Crystal	Symmetry	Case	Method	Remark	Result
orthorhombic Ta-Al compound Ta5Al3	Cmmm	In at the Al position (InAl) (next to 4 Al and 8 Ta), 1 in 12	HSE06 hybrid DFT	-	density of states within about 0.4 eV of the Fermi energy 0.438 states/eV per atom
C40 TaSi2	P6_422	-	DFT (PBEsol)	-	density of states within about 0.4 eV of the Fermi energy 0.305 states/eV per atom
La2PtPd2	Immm	(001) surface, 8.0 Å film	r2SCAN+rVV10	-	work function Φ 2.31 eV
trigonal CoSrAsO6(11-20) surface	P312	4.9 Å film	DFT (PBEsol)	-	magnetization M 0.22 μB/atom
nickel silicide (Ni2Si)	-	thin (100)-oriented layer, about 8 Å thick, with Co for the outermost Ni	HSE06 hybrid DFT	doubtful	work function Φ 4.67 eV
orthorhombic Fe-Pd-Au compound Fe2Pd6Au(0 0 1) surface	Fmmm	11.7 Å film	DFT (PBEsol)	-	magnetization M 0.94 μB/atom
monoclinic Cu2GeTe3	Cm	Nb at the Ge position (NbGe), 1 in 5	r2SCAN meta-GGA	-	density of states within about 0.4 eV of the Fermi energy 0.274 states/eV per atom
trigonal scandium nickel phosphide (ScNi2P2)	P-3m1	neutral native P interstitial (P_i), 30-atom cell	r2SCAN+rVV10	-	density of states within about 0.4 eV of the Fermi energy 0.572 states/eV per atom